First-principles data

InAu6Ag in Amm2, #38 was studied in r²SCAN, where its electronic density of states N(EF) with SO coupling equals 0.30 per eV per atom.
Cr2GaMnTe6 in R3, #146 was studied in r2SCAN+rVV10, where its electronic density of states N(EF) with SO coupling equals 0.24 per eV per atom.